- C2/m Al₂O₃ (100) with a Pmc2₁ InGaN₂ (100) [wurtzite (11-20)] overlayer: r2SCAN+rVV10 with HSE06 band edges valence band discontinuity ΔEv (positive if higher in the film) 1.47 eV, conduction band discontinuity ΔEc (positive if higher in the film) -3.58 eV
- I4̄2d SiO₂ (101) with a P3₁21 AlAsO₄ (0001) overlayer: r2SCAN+rVV10 with HSE06 band edges valence band discontinuity ΔEv (positive if higher in the film) -0.562 eV, conduction band discontinuity ΔEc (positive if higher in the film) -2.16 eV
- Fd3̄m Si (100) with a P6₃/mmc WS₂ (0001) overlayer, coincidence cell 4: r2SCAN+rVV10 with HSE06 band edges valence band discontinuity ΔEv (positive if higher in the film) -0.197 eV, conduction band discontinuity ΔEc (positive if higher in the film) 0.191 eV
- Pmc21 AlGaN2(010) [wurtzite (10-10)] on P42/mnm MgF2(110): r2SCAN+rVV10 with HSE06 band edges valence band discontinuity ΔEv (positive if higher in the film) 4.41 eV, conduction band discontinuity ΔEc (positive if higher in the film) -0.837 eV
- Pnma BaI₂ (100) with a Pnma YAlO₃ (001) overlayer, coincidence cell 3: r2SCAN+rVV10 with HSE06 band edges valence band discontinuity ΔEv (positive if higher in the film) -1.17 eV, conduction band discontinuity ΔEc (positive if higher in the film) 2.29 eV
- P2₁2₁2 As₂SO₆ (001) with a Cmc2₁ Mg₂PN₃ (100) overlayer: r2SCAN+rVV10 with HSE06 band edges valence band discontinuity ΔEv (positive if higher in the film) 1.37 eV, conduction band discontinuity ΔEc (positive if higher in the film) 0.803 eV
- Fd3̄m Y₂Ti₂O₇ (110) with a R3̄m SrZrN₂ (101̄4) overlayer: r2SCAN+rVV10 with HSE06 band edges valence band discontinuity ΔEv (positive if higher in the film) 2.94 eV, conduction band discontinuity ΔEc (positive if higher in the film) -0.414 eV
- R-3 ZnPtF6(12-32) on P63/mmc BN(0001): r2SCAN+rVV10 with HSE06 band edges valence band discontinuity ΔEv (positive if higher in the film) -2.84 eV, conduction band discontinuity ΔEc (positive if higher in the film) -4.09 eV
- I-42m Zr3GeO8(101) on I-42d CuAlS2(101), fit 2: r2SCAN+rVV10 with HSE06 band edges valence band discontinuity ΔEv (positive if higher in the film) -3.15 eV, conduction band discontinuity ΔEc (positive if higher in the film) -0.566 eV
- P42/mnm MgF2(110) on 4H SiC(10-10): r2SCAN+rVV10 with HSE06 band edges valence band discontinuity ΔEv (positive if higher in the film) -5.57 eV, conduction band discontinuity ΔEc (positive if higher in the film) 0.917 eV
- F4̄3m BAs (111)B with a P2₁/m PbTi₃O₇ (001) overlayer: r2SCAN+rVV10 with HSE06 band edges valence band discontinuity ΔEv (positive if higher in the film) -2.88 eV, conduction band discontinuity ΔEc (positive if higher in the film) -1.35 eV
- P4/nmm LaOF (100) with an I4̄2d SiO₂ (100) overlayer: r2SCAN+rVV10 with HSE06 band edges valence band discontinuity ΔEv (positive if higher in the film) -0.750 eV, conduction band discontinuity ΔEc (positive if higher in the film) 0.684 eV
- Fd3̄m Si (100) with a Pm3̄m CsPbCl₃ (100) overlayer: r2SCAN+rVV10 with HSE06 band edges valence band discontinuity ΔEv (positive if higher in the film) -0.0509 eV, conduction band discontinuity ΔEc (positive if higher in the film) 0.386 eV
- Amm2 La4O4Se3(110) on Fd-3m Si(110): r2SCAN+rVV10 with HSE06 band edges valence band discontinuity ΔEv (positive if higher in the film) -1.18 eV, conduction band discontinuity ΔEc (positive if higher in the film) -0.0717 eV
- Aea2 Si₂CN₄ (100) with a P3₂21 SiO₂ (011̄1) overlayer: r2SCAN+rVV10 with HSE06 band edges valence band discontinuity ΔEv (positive if higher in the film) -1.99 eV, conduction band discontinuity ΔEc (positive if higher in the film) 0.105 eV
- F4̄3m CdTe (110) with a P6₃/mmc BaAgSb (101̄2) overlayer: r2SCAN+rVV10 with HSE06 band edges valence band discontinuity ΔEv (positive if higher in the film) 1.05 eV, conduction band discontinuity ΔEc (positive if higher in the film) 0.116 eV
- I-42d ZnSiAs2(100) on P4/nmm SnO(001): r2SCAN+rVV10 with HSE06 band edges valence band discontinuity ΔEv (positive if higher in the film) -0.338 eV, conduction band discontinuity ΔEc (positive if higher in the film) 1.11 eV
- P2₁3 FeSi (110) with a F4̄3m GaN (110) overlayer: r2SCAN+rVV10 with HSE06 band edges valence band discontinuity ΔEv (positive if higher in the film) -1.70 eV, conduction band discontinuity ΔEc (positive if higher in the film) -0.153 eV
- P-6m2 GaSe(0001) on P42/mnm SnO2(100): r2SCAN+rVV10 with HSE06 band edges valence band discontinuity ΔEv (positive if higher in the film) 3.04 eV, conduction band discontinuity ΔEc (positive if higher in the film) 1.96 eV
- R3m Sb₂TeSe₂ (0001) with a Cmc2₁ K₂S₃ (110) overlayer: r2SCAN+rVV10 with HSE06 band edges valence band discontinuity ΔEv (positive if higher in the film) 0.230 eV, conduction band discontinuity ΔEc (positive if higher in the film) 2.09 eV
- Fm3̄m SrS (100) with a P2₁/c As₂Se₃ (010) overlayer: r2SCAN+rVV10 with HSE06 band edges valence band discontinuity ΔEv (positive if higher in the film) -0.0732 eV, conduction band discontinuity ΔEc (positive if higher in the film) -1.52 eV
- Fm3̄m NaCl (100) with an I4/mmm Ca₄P₂O (001) overlayer: r2SCAN+rVV10 with HSE06 band edges valence band discontinuity ΔEv (positive if higher in the film) 4.33 eV, conduction band discontinuity ΔEc (positive if higher in the film) -0.318 eV
- R3̄c LaAlO₃ (0001) with a R3̄ La₄Ti₃O₁₂ (0001) overlayer: r2SCAN+rVV10 with HSE06 band edges valence band discontinuity ΔEv (positive if higher in the film) 0.908 eV, conduction band discontinuity ΔEc (positive if higher in the film) 0.160 eV
- Pnma MoO3(100) on P-3m1 SnS2(0001): r2SCAN+rVV10 with HSE06 band edges valence band discontinuity ΔEv (positive if higher in the film) -2.12 eV, conduction band discontinuity ΔEc (positive if higher in the film) -1.20 eV